Relaxed structures from a DFT study of these cases:
- a 2-atom W cluster on α-cristobalite SiO2(101) with 2.4 OSiMe3 and 2.4 OH per nm²
- a single W adatom on α-cristobalite SiO2(101) with 2.4 OSiMe3 and 2.4 OH per nm²
- a 3-atom W cluster on α-cristobalite SiO2(101) with 2.4 OSiMe3 and 2.4 OH per nm²
- a 4-atom W cluster on α-cristobalite SiO2(101) with 2.4 OSiMe3 and 2.4 OH per nm²
- a 5-atom W cluster on α-cristobalite SiO2(101) with 2.4 OSiMe3 and 2.4 OH per nm²
- a 6-atom W cluster on α-cristobalite SiO2(101) with 2.4 OSiMe3 and 2.4 OH per nm²

They can include metastable forms and reference structures, such as a clean host or a free molecule. Learned potentials proposed many of the starting structures, and made any amorphous part.

A slab (C12H48O64Si36W5), relaxed in r2SCAN+rVV10 with the first 40 atoms held:
165
Lattice="12.8567 0 0 -2.0524 12.6918 0 0 0 30.6" pbc="T T F"
H 7.08 2.814 2
H 3.353 5.987 2
H -0.375 9.16 2
H 8.755 12.333 2
H 1.73 0.184 2.474
H 10.859 3.357 2.474
H 7.132 6.53 2.474
H 3.405 9.703 2.474
O 5.86 1.102 3.332
O 2.133 4.275 3.332
O 11.262 7.448 3.332
O 7.535 10.621 3.332
Si 6.589 2.542 3.355
Si 2.862 5.715 3.355
Si -0.866 8.888 3.355
Si 8.264 12.061 3.355
Si 2.254 0.294 3.843
O 9.266 0.518 3.774
Si 11.383 3.467 3.843
O 5.539 3.691 3.774
Si 7.656 6.64 3.843
O 1.812 6.864 3.774
Si 3.929 9.813 3.843
O 10.942 10.037 3.774
O 0 2.816 3.898
O 9.129 5.989 3.898
O 5.402 9.162 3.898
O 1.675 12.335 3.898
Si 5.232 0.017 4.345
O 2.383 1.84 4.29
Si 1.505 3.19 4.345
O 11.512 5.013 4.29
Si 10.634 6.363 4.345
O 7.785 8.186 4.29
Si 6.907 9.536 4.345
O 4.058 11.358 4.29
O 7.806 2.577 4.414
O 4.078 5.75 4.414
O 0.351 8.923 4.414
O 9.48 12.096 4.414
Si 5.371 4.894 4.838
Si 1.647 8.073 4.821
Si 10.773 11.234 4.849
Si 9.109 1.723 4.856
O 10.411 2.677 4.864
O 6.678 5.842 4.861
O 2.956 9.018 4.864
O -0.775 12.186 4.866
O 5.293 0.691 5.822
O 7.027 10.164 5.831
O 1.529 3.704 5.891
O 10.668 6.927 5.862
O 5.088 4.322 6.313
O 1.412 7.49 6.3
O 10.538 10.606 6.314
O 8.966 1.16 6.368
O 2.008 11.493 7.059
O 6.103 8.117 7.173
Si 4.81 0.209 7.284
Si 6.632 9.634 7.298
O 7.42 4.019 7.4
Si 10.348 6.541 7.399
Si 1.247 3.42 7.465
O 9.812 5.021 7.501
O 3.728 7.091 7.459
O 0.522 2.012 7.705
Si 5.887 4.371 7.714
Si 2.249 7.661 7.662
O -0.131 10.075 7.678
O 5.416 10.559 7.837
Si -1.627 10.691 7.774
Si 9.523 1.189 7.886
O 11.077 0.826 8.001
O 3.776 1.227 7.977
O 0.271 4.586 8.012
O 9.225 7.55 7.965
Si 1.352 10.484 8.136
Si 5.161 7.27 8.183
O 2.321 9.188 8.174
O 6.077 0.054 8.281
O 2.612 3.52 8.34
O 11.695 6.757 8.282
O -1.567 12.203 8.287
Si 8.709 4.202 8.372
O 5.77 5.814 8.424
O 7.838 9.739 8.358
Si 12.595 0.911 8.615
O 9.232 2.637 8.598
O 8.673 0.081 8.73
O 5.237 3.276 8.699
Si 0.112 5.945 8.826
O 1.464 6.817 8.777
O 10.404 9.773 8.806
Si 5.281 11.86 8.771
Si 3.797 2.562 8.887
Si 9.085 8.853 8.908
H 11.052 4.337 9.591
O 5.031 7.991 9.632
O 1.236 11.143 9.607
O 8.244 4.865 9.747
H 4.817 8.931 9.651
H -0.111 8.819 10.09
H 2.031 11.344 10.102
O 12.644 1.163 10.195
O 4.997 11.312 10.277
O 8.873 8.407 10.438
H 7.789 1.133 10.476
H 6.135 1.677 10.495
O 3.662 2.228 10.459
O 0.043 5.784 10.479
H 4.809 5.183 10.841
H 8.057 11.433 10.889
H 2.586 8.036 10.976
H 11.334 8.35 11.026
C 6.9 1.239 11.135
W 9.27 2.508 11.117
C -0.448 8.521 11.083
H 9.778 11.153 11.136
W 11.373 4.484 11.248
H 6.083 4.1 11.373
H 1.746 4.338 11.415
W 11.62 2.159 11.583
C 5.089 4.478 11.627
W 9.076 4.924 11.613
H 2.886 6.432 11.629
Si 0.45 7.006 11.627
C 8.788 11.001 11.579
C 2.273 7.324 11.741
H 6.044 9.076 11.73
H -0.26 9.369 11.747
Si 4.588 12.155 11.661
H 2.065 12.302 11.711
Si 3.837 3.12 11.858
Si 8.533 9.18 11.877
H 2.662 10.635 11.933
H 7.104 1.9 11.987
H 6.744 7.546 12.229
C 2.851 11.69 12.158
C 2.185 3.836 12.277
C 6.819 8.632 12.354
H 8.762 11.585 12.502
H 1.473 3.072 12.603
H 5.178 5.042 12.562
H 2.497 7.758 12.721
H 6.736 11.956 12.895
H 2.291 4.562 13.087
H 11.596 5.802 13.086
H 10.683 9.044 13.141
C 5.681 11.801 13.108
W 9.789 3.161 13.213
C -0.236 6.234 13.181
H 9.787 7.513 13.225
C 9.689 8.603 13.219
H 2.752 11.8 13.24
H 5.3 1.605 13.261
C 4.306 2.046 13.308
H 9.319 5.142 13.427
H 6.607 8.86 13.401
H 3.576 1.25 13.466
H 5.53 10.796 13.501
H 0.419 5.482 13.616
H -0.4 7.017 13.928
H 5.404 12.514 13.893
H 4.279 2.689 14.193
H 9.271 8.896 14.187

A slab (C12H48O64Si36W5, net moment 2 μB), relaxed in PBEsol with the first 40 atoms held:
165
Lattice="12.8567 0 0 -2.0524 12.6918 0 0 0 30.6" pbc="T T F"
H 7.08 2.814 2
H 3.353 5.987 2
H -0.375 9.16 2
H 8.755 12.333 2
H 1.73 0.184 2.474
H 10.859 3.357 2.474
H 7.132 6.53 2.474
H 3.405 9.703 2.474
O 5.86 1.102 3.332
O 2.133 4.275 3.332
O 11.262 7.448 3.332
O 7.535 10.621 3.332
Si 6.589 2.542 3.355
Si 2.862 5.715 3.355
Si -0.866 8.888 3.355
Si 8.264 12.061 3.355
Si 2.254 0.294 3.843
O 9.266 0.518 3.774
Si 11.383 3.467 3.843
O 5.539 3.691 3.774
Si 7.656 6.64 3.843
O 1.812 6.864 3.774
Si 3.929 9.813 3.843
O 10.942 10.037 3.774
O 0 2.816 3.898
O 9.129 5.989 3.898
O 5.402 9.162 3.898
O 1.675 12.335 3.898
Si 5.232 0.017 4.345
O 2.383 1.84 4.29
Si 1.505 3.19 4.345
O 11.512 5.013 4.29
Si 10.634 6.363 4.345
O 7.785 8.186 4.29
Si 6.907 9.536 4.345
O 4.058 11.358 4.29
O 7.806 2.577 4.414
O 4.078 5.75 4.414
O 0.351 8.923 4.414
O 9.48 12.096 4.414
Si 9.102 1.722 4.842
O 10.419 2.665 4.885
Si 5.38 4.891 4.858
O 6.688 5.847 4.881
Si 1.649 8.068 4.851
O 2.963 9.015 4.882
Si 10.781 11.23 4.866
O -0.772 12.196 4.884
O 1.546 3.832 5.848
O 10.686 6.999 5.838
O 5.264 0.585 5.871
O 6.967 10.159 5.856
O 8.825 1.131 6.322
O 1.391 7.488 6.337
O 5.202 4.284 6.352
O 10.603 10.626 6.365
O 0.533 1.885 7.218
O 9.618 5.043 7.202
O 5.797 8.27 7.209
Si 10.242 6.537 7.327
Si 4.859 0.207 7.403
Si 1.147 3.393 7.357
Si 6.505 9.72 7.352
O 2.128 11.43 7.42
O 11.087 0.602 7.544
O 3.596 6.899 7.649
Si 9.584 1.179 7.745
O 7.383 3.788 7.823
Si 5.873 4.374 7.829
Si 2.111 7.533 7.787
O 3.792 1.297 7.942
O 9.104 7.533 7.9
O -0.111 10.095 7.896
Si -1.635 10.623 7.871
O 0.01 4.367 7.992
O 5.424 10.772 7.952
Si 12.544 0.89 8.158
Si 5.056 7.266 8.248
O 9.73 2.678 8.34
Si 8.906 4.078 8.299
O 11.514 6.592 8.328
O 6.164 0.289 8.372
O 2.405 3.45 8.366
O 5.935 5.909 8.36
O 2.229 9.026 8.403
O 7.736 9.699 8.404
O -1.621 12.17 8.431
Si 1.382 10.427 8.47
O 8.783 0.263 8.798
O 1.26 6.604 8.798
O 10.328 9.685 8.837
Si 3.66 2.576 8.926
O 4.996 3.497 8.862
Si -0.096 5.724 8.894
Si 8.972 8.786 8.934
Si 5.359 12.089 8.899
O 12.501 1.495 9.698
O 9.049 4.668 9.803
O 4.976 7.886 9.752
H 11.967 2.271 9.943
H 4.503 8.73 9.855
O 1.436 11.018 9.964
H 8.448 5.378 10.096
O 3.43 2.121 10.449
O 8.751 8.222 10.426
O -0.31 5.367 10.454
O 5.208 11.667 10.453
H 6.524 5.959 10.593
H 0.646 11.18 10.57
H 7.593 2.035 11.038
H -0.171 8.557 11.119
H 5.868 1.625 11.21
W -1.988 12.482 11.169
H 10.967 7.925 11.271
H 6.414 9.771 11.313
H 2.186 6.853 11.436
H 1.135 3.832 11.513
C 7.041 6.118 11.551
C 6.856 1.528 11.684
C -0.875 7.932 11.709
H 4.141 4.871 11.823
H 7.716 5.274 11.773
Si 7.852 7.787 11.783
Si -0.147 6.204 11.895
Si 5.279 12.441 11.929
Si 3.2 2.59 12.028
H 9.629 0.652 12.135
C 6.536 9.054 12.138
H 0.764 2.274 12.333
C 1.46 3.141 12.306
H 5.421 3.717 12.251
H 6.256 6.069 12.326
C 1.632 6.534 12.334
H 5.568 8.553 12.292
W -1.469 10.269 12.331
H 7.542 11.483 12.294
C 4.37 3.983 12.433
H 3.444 0.114 12.556
H 6.842 2.062 12.648
C 7.056 12.473 12.604
H 3.183 11.347 12.657
H 10.713 5.078 12.799
H 2.152 5.674 12.775
H -0.905 8.255 12.794
W 9.404 12.17 12.925
C 3.584 1.096 13.112
H 1.666 7.368 13.056
H 6.802 9.606 13.053
C 4.189 11.486 13.087
W -0.601 12.362 13.115
C 11.743 5.241 13.154
H 9.687 6.798 13.165
H 1.392 3.652 13.28
H -0.669 4.25 13.327
C 8.936 7.593 13.272
H 4.613 10.488 13.273
H 4.644 1.042 13.409
H 4.265 4.269 13.494
H 9.45 8.545 13.532
H 7 12.578 13.707
H 3.012 1.14 14.07
H 11.695 5.774 14.117
H 8.282 7.317 14.119
H 4.085 11.993 14.06
W 10.714 11.003 14.479

A slab (C12H48O64Si36W5, net moment 2 μB), relaxed in rev-vdW-DF2 with the first 40 atoms held:
165
Lattice="12.8567 0 0 -2.0524 12.6918 0 0 0 30.6" pbc="T T F"
H 7.08 2.814 2
H 3.353 5.987 2
H -0.375 9.16 2
H 8.755 12.333 2
H 1.73 0.184 2.474
H 10.859 3.357 2.474
H 7.132 6.53 2.474
H 3.405 9.703 2.474
O 5.86 1.102 3.332
O 2.133 4.275 3.332
O 11.262 7.448 3.332
O 7.535 10.621 3.332
Si 6.589 2.542 3.355
Si 2.862 5.715 3.355
Si -0.866 8.888 3.355
Si 8.264 12.061 3.355
Si 2.254 0.294 3.843
O 9.266 0.518 3.774
Si 11.383 3.467 3.843
O 5.539 3.691 3.774
Si 7.656 6.64 3.843
O 1.812 6.864 3.774
Si 3.929 9.813 3.843
O 10.942 10.037 3.774
O 0 2.816 3.898
O 9.129 5.989 3.898
O 5.402 9.162 3.898
O 1.675 12.335 3.898
Si 5.232 0.017 4.345
O 2.383 1.84 4.29
Si 1.505 3.19 4.345
O 11.512 5.013 4.29
Si 10.634 6.363 4.345
O 7.785 8.186 4.29
Si 6.907 9.536 4.345
O 4.058 11.358 4.29
O 7.806 2.577 4.414
O 4.078 5.75 4.414
O 0.351 8.923 4.414
O 9.48 12.096 4.414
Si 9.1 1.718 4.85
O 10.42 2.665 4.895
Si 5.38 4.887 4.865
O 6.689 5.848 4.892
Si 1.647 8.065 4.857
O 2.965 9.013 4.892
Si 10.78 11.226 4.873
O -0.77 12.195 4.894
O 1.551 3.851 5.843
O 10.677 7.012 5.837
O 5.261 0.606 5.865
O 6.964 10.165 5.857
O 8.822 1.114 6.329
O 1.375 7.475 6.34
O 5.201 4.263 6.355
O 10.596 10.601 6.367
O 0.446 1.926 7.183
O 9.541 5.091 7.213
O 5.744 8.3 7.215
Si 1.087 3.425 7.34
Si 10.187 6.583 7.325
Si 6.457 9.754 7.349
Si 4.8 0.234 7.384
O 2.065 11.452 7.384
O 11.056 0.548 7.611
O 3.567 6.863 7.675
Si 9.563 1.174 7.765
Si 5.851 4.365 7.845
Si 2.09 7.529 7.795
O 3.715 1.335 7.881
O 7.355 3.751 7.888
O -0.054 4.428 7.928
O 9.053 7.607 7.864
O -0.136 10.052 7.944
Si -1.648 10.63 7.88
O 5.365 10.829 7.897
Si 12.534 0.893 8.157
O 9.748 2.693 8.314
Si 8.892 4.079 8.314
O 5.94 5.917 8.339
Si 5.034 7.263 8.251
O 6.079 0.324 8.391
O 2.314 3.47 8.396
O 11.441 6.638 8.357
O 2.246 9.038 8.381
O 7.662 9.745 8.44
O -1.572 12.196 8.381
Si 1.374 10.427 8.457
O 8.707 0.312 8.826
O 1.202 6.642 8.818
Si 3.589 2.587 8.909
O 4.923 3.522 8.869
Si -0.156 5.753 8.881
Si 8.917 8.833 8.939
O 10.271 9.746 8.866
Si 5.287 12.117 8.89
O 12.526 1.524 9.695
O 9.072 4.656 9.827
O 4.952 7.875 9.764
H 11.993 2.307 9.925
H 4.442 8.695 9.886
O 1.467 11.042 9.948
H 8.527 5.411 10.109
O 3.373 2.074 10.421
O -0.362 5.337 10.431
O 8.702 8.223 10.419
O 5.127 11.654 10.433
H 6.496 5.945 10.591
H 0.693 11.187 10.563
H 7.47 2.031 10.898
H -0.296 8.52 11.049
H 5.747 1.63 11.087
H 10.859 7.883 11.21
H 6.335 9.767 11.275
W -1.995 12.551 11.264
H 1.101 3.861 11.424
H 2.108 6.85 11.451
C 6.732 1.556 11.566
H 4.028 4.946 11.573
C 6.977 6.13 11.557
C -0.989 7.899 11.649
H 7.639 5.29 11.818
Si 7.79 7.802 11.78
Si -0.238 6.184 11.875
Si 5.163 12.477 11.891
Si 3.171 2.655 11.975
H 5.357 3.862 12.017
H 9.476 0.77 12.143
C 6.496 9.097 12.128
C 1.423 3.195 12.235
C 4.312 4.11 12.231
H 0.73 2.334 12.287
H 6.169 6.113 12.305
C 1.531 6.578 12.35
H 7.46 11.615 12.273
H 5.536 8.612 12.363
W -1.556 10.302 12.37
H 6.72 2.135 12.503
H 3.076 11.356 12.615
C 6.935 12.57 12.589
H 3.483 0.256 12.684
H 10.63 5.008 12.718
H -1.018 8.238 12.722
H 2.06 5.772 12.868
H 1.521 7.461 13.011
H 6.809 9.693 12.997
W 9.351 12.249 12.995
C 11.637 5.202 13.118
C 4.068 11.533 13.061
C 3.583 1.261 13.18
H 1.35 3.727 13.196
H 9.576 6.764 13.197
W -0.634 12.341 13.241
H 12.095 4.225 13.324
H 4.249 4.469 13.272
C 8.849 7.578 13.291
H 4.509 10.553 13.288
H 4.618 1.278 13.548
H 9.374 8.504 13.585
H 6.866 12.66 13.69
H 3.93 12.065 14.014
H 2.936 1.346 14.081
H 11.534 5.742 14.071
H 8.16 7.308 14.113
W 10.602 10.998 14.544

A slab (C12H48O64Si36W6), relaxed in r2SCAN+rVV10 with the first 40 atoms held:
166
Lattice="12.8567 0 0 -2.0524 12.6918 0 0 0 30.6" pbc="T T F"
H 7.08 2.814 2
H 3.353 5.987 2
H -0.375 9.16 2
H 8.755 12.333 2
H 1.73 0.184 2.474
H 10.859 3.357 2.474
H 7.132 6.53 2.474
H 3.405 9.703 2.474
O 5.86 1.102 3.332
O 2.133 4.275 3.332
O 11.262 7.448 3.332
O 7.535 10.621 3.332
Si 6.589 2.542 3.355
Si 2.862 5.715 3.355
Si -0.866 8.888 3.355
Si 8.264 12.061 3.355
Si 2.254 0.294 3.843
O 9.266 0.518 3.774
Si 11.383 3.467 3.843
O 5.539 3.691 3.774
Si 7.656 6.64 3.843
O 1.812 6.864 3.774
Si 3.929 9.813 3.843
O 10.942 10.037 3.774
O 0 2.816 3.898
O 9.129 5.989 3.898
O 5.402 9.162 3.898
O 1.675 12.335 3.898
Si 5.232 0.017 4.345
O 2.383 1.84 4.29
Si 1.505 3.19 4.345
O 11.512 5.013 4.29
Si 10.634 6.363 4.345
O 7.785 8.186 4.29
Si 6.907 9.536 4.345
O 4.058 11.358 4.29
O 7.806 2.577 4.414
O 4.078 5.75 4.414
O 0.351 8.923 4.414
O 9.48 12.096 4.414
Si 9.11 1.732 4.823
Si 5.374 4.891 4.85
Si 1.646 8.062 4.845
O 10.415 2.678 4.862
O 6.68 5.844 4.866
O 2.951 9.017 4.871
Si 10.775 11.235 4.854
O -0.769 12.179 4.867
O 1.641 3.814 5.826
O 10.666 7.005 5.832
O 5.297 0.582 5.865
O 6.845 10.143 5.855
O 8.911 1.16 6.301
O 5.17 4.289 6.333
O 1.416 7.448 6.321
O 10.545 10.655 6.347
O 0.537 1.841 7.131
O 9.457 5.128 7.166
Si 1.142 3.333 7.279
Si 10.187 6.564 7.311
O 2.106 11.413 7.331
Si 4.845 0.194 7.366
O 5.788 8.285 7.376
Si 6.444 9.761 7.382
O 11.117 0.665 7.694
Si 9.619 1.251 7.74
O -0.03 4.347 7.728
O -0.16 10.095 7.739
O 7.311 3.737 7.796
Si 5.818 4.351 7.814
O 3.571 6.888 7.753
Si 2.063 7.446 7.799
Si -1.661 10.696 7.829
O 3.732 1.253 7.862
O 9.135 7.624 7.918
O 5.391 10.788 8.06
Si 12.613 0.942 8.237
O 9.687 2.767 8.315
Si 8.81 4.122 8.262
O 11.45 6.496 8.312
O 7.782 9.841 8.279
Si 1.333 10.36 8.266
O 6.063 0.238 8.423
O 2.327 3.392 8.374
O 5.915 5.871 8.352
Si 5.036 7.235 8.357
O 2.114 8.964 8.377
O -1.549 12.208 8.392
O 8.708 0.338 8.669
O 4.913 3.458 8.804
Si -0.157 5.58 8.762
O 1.172 6.506 8.761
O 10.328 9.794 8.848
Si 3.602 2.517 8.867
Si 8.962 8.921 8.873
Si 5.339 12.149 8.944
O -0.185 1.668 9.681
O 8.874 4.795 9.743
H 12.354 2.574 9.777
O 1.283 10.95 9.818
H 8.41 5.63 9.868
O 4.973 7.784 9.869
H 1.111 11.894 9.963
H 7.286 2.31 10.125
O -0.37 4.909 10.212
H 4.171 8.144 10.293
O 8.565 8.428 10.347
O 3.412 1.943 10.355
O 5.377 11.989 10.552
H 10.244 1.448 10.661
H 8.319 12.391 10.668
H 10.493 7.176 10.9
H -0.722 7.855 10.899
C 9.994 0.554 11.233
C 7.314 2.079 11.192
H 3.537 4.884 11.282
H 6.281 2.065 11.544
C 11.43 7.224 11.452
H 6.169 10 11.451
Si 8.151 0.453 11.558
H 7.829 2.903 11.694
H 0.847 2.99 11.691
H 5.068 4.145 11.737
Si -0.699 5.55 11.713
H 1.532 6.425 11.848
W 1.761 10.091 11.818
Si 3.257 2.496 11.918
C 4.006 4.197 11.992
H 10.123 4.239 12.046
H 5.806 8.303 11.991
Si 8.209 8.634 11.953
H 10.55 0.607 12.172
H 1.136 1.342 12.237
H 7.667 6.247 12.236
C 6.429 9.201 12.153
H 9.077 10.911 12.292
H 4.725 0.6 12.379
C 1.459 2.38 12.353
H 11.271 7.732 12.405
H 10.385 9.747 12.466
C 11.062 4.343 12.595
C 0.942 5.818 12.576
H 11.529 3.357 12.661
C 9.328 9.922 12.68
H 1.517 4.927 12.809
C 8.271 6.974 12.789
H 9.274 6.569 12.902
W 4.022 9.522 12.858
C 4.185 1.314 13.05
H 3.926 4.647 12.985
W 2.07 8.064 13.171
H 6.351 9.551 13.201
C 7.999 0.09 13.37
H 1.272 2.678 13.388
H 0.702 6.353 13.519
H 10.833 4.673 13.611
W 2.335 11.503 13.584
H 3.4 0.802 13.651
H 4.898 1.806 13.713
H 6.456 11.863 13.665
H 6.981 0.013 13.751
H 7.825 7.059 13.784
H 9.206 9.96 13.766
H 8.507 0.919 13.878
W 0.901 9.705 14.463
W 3.21 9.655 15.084

A slab (C12H48O64Si36W6), relaxed in r2SCAN+rVV10 with the first 40 atoms held:
166
Lattice="12.8567 0 0 -2.0524 12.6918 0 0 0 30.6" pbc="T T F"
H 7.08 2.814 2
H 3.353 5.987 2
H -0.375 9.16 2
H 8.755 12.333 2
H 1.73 0.184 2.474
H 10.859 3.357 2.474
H 7.132 6.53 2.474
H 3.405 9.703 2.474
O 5.86 1.102 3.332
O 2.133 4.275 3.332
O 11.262 7.448 3.332
O 7.535 10.621 3.332
Si 6.589 2.542 3.355
Si 2.862 5.715 3.355
Si -0.866 8.888 3.355
Si 8.264 12.061 3.355
Si 2.254 0.294 3.843
O 9.266 0.518 3.774
Si 11.383 3.467 3.843
O 5.539 3.691 3.774
Si 7.656 6.64 3.843
O 1.812 6.864 3.774
Si 3.929 9.813 3.843
O 10.942 10.037 3.774
O 0 2.816 3.898
O 9.129 5.989 3.898
O 5.402 9.162 3.898
O 1.675 12.335 3.898
Si 5.232 0.017 4.345
O 2.383 1.84 4.29
Si 1.505 3.19 4.345
O 11.512 5.013 4.29
Si 10.634 6.363 4.345
O 7.785 8.186 4.29
Si 6.907 9.536 4.345
O 4.058 11.358 4.29
O 7.806 2.577 4.414
O 4.078 5.75 4.414
O 0.351 8.923 4.414
O 9.48 12.096 4.414
Si 9.105 1.725 4.834
Si 5.374 4.894 4.843
O 10.412 2.672 4.865
O 6.682 5.844 4.866
Si 1.649 8.063 4.85
O 2.953 9.019 4.868
Si 10.776 11.235 4.858
O -0.77 12.183 4.867
O 5.246 0.636 5.843
O 1.648 3.802 5.827
O 10.683 6.993 5.842
O 6.872 10.152 5.841
O 8.888 1.147 6.317
O 5.149 4.309 6.327
O 1.45 7.473 6.342
O 10.562 10.655 6.354
O 0.59 1.833 7.201
O 9.559 5.081 7.19
Si 1.193 3.329 7.296
Si 10.247 6.539 7.332
O 2.185 11.403 7.305
Si 4.873 0.205 7.351
O 5.865 8.25 7.357
Si 6.499 9.736 7.359
O 11.138 0.665 7.614
Si 9.632 1.21 7.745
O 7.35 3.752 7.673
O -0.119 10.14 7.733
O 0.032 4.347 7.755
Si 5.853 4.341 7.777
O 3.617 6.945 7.784
Si 2.1 7.485 7.823
Si -1.638 10.691 7.836
O 3.756 1.185 7.991
O 9.172 7.569 7.955
O 5.424 10.756 8.006
Si 8.825 4.088 8.235
O 7.844 9.825 8.236
O 6.178 0.288 8.289
Si 12.6 0.931 8.252
O 9.672 2.717 8.344
O 11.516 6.485 8.329
Si 1.371 10.403 8.274
O 2.412 3.401 8.351
O 5.938 5.846 8.373
Si 5.099 7.235 8.366
O 2.131 8.998 8.418
O -1.575 12.196 8.426
O 8.802 0.259 8.732
O 5.008 3.403 8.769
Si -0.084 5.58 8.791
O 1.233 6.517 8.777
O 10.379 9.744 8.839
Si 3.661 2.526 8.907
Si 8.998 8.897 8.871
Si 5.369 12.123 8.868
O 12.526 1.637 9.707
O 8.788 4.739 9.725
H 12.29 2.571 9.766
O 1.319 11.112 9.773
H 1.174 12.072 9.821
H 8.203 5.492 9.858
O 5.097 7.793 9.882
O -0.253 4.884 10.237
H 4.363 8.307 10.241
O 8.555 8.469 10.346
O 3.479 2.101 10.441
H 7.875 2.269 10.414
O 5.19 11.878 10.447
H 2.745 5.141 10.709
H 10.175 6.62 10.721
H 6.207 2.04 10.95
H 4.466 4.889 11.01
H 11.6 7.665 10.958
H 10.091 0.526 11.184
C 7.252 1.94 11.248
C 3.466 4.76 11.437
C 11 6.857 11.387
H 6.295 10.084 11.47
Si 7.698 0.194 11.695
H 0.734 2.861 11.686
Si -0.84 5.366 11.718
H 10.156 3.781 11.768
Si 3.201 2.959 11.855
H 6.99 6.319 11.947
Si 8.123 8.465 11.937
W 0.975 10.469 11.886
C 9.527 0.105 12.02
H 7.445 2.628 12.075
H 10.289 9.6 12.069
H 1.226 6.542 12.205
C 6.529 9.357 12.246
H 7.828 11.78 12.183
H 3.416 5.396 12.324
H 10.611 7.223 12.335
H 5.694 8.655 12.297
H 1.413 1.397 12.369
C 1.484 2.494 12.383
C 11.004 3.982 12.428
H 8.682 6.024 12.395
C 7.847 6.714 12.505
H 11.567 3.056 12.558
C 0.564 5.911 12.83
H 9.776 0.691 12.91
C 9.52 9.387 12.85
H 3.591 12.536 12.906
H 5.4 2.701 13.033
H 4.812 11.142 13.147
C 4.649 12.237 13.145
C 4.354 2.466 13.222
H 6.583 9.874 13.208
H 1.171 5.133 13.288
H 9.175 10.332 13.275
H 4.264 1.394 13.438
H 1.239 2.847 13.388
H 10.608 4.27 13.406
W 1.031 8.492 13.408
W -0.925 9.827 13.513
W 2.602 10.796 13.534
H 7.547 6.725 13.557
H 0.089 6.484 13.662
H 9.91 8.742 13.664
W 0.295 11.801 14.028
H 4.053 3.009 14.124
H 4.931 12.643 14.117
W 1.167 9.983 15.319
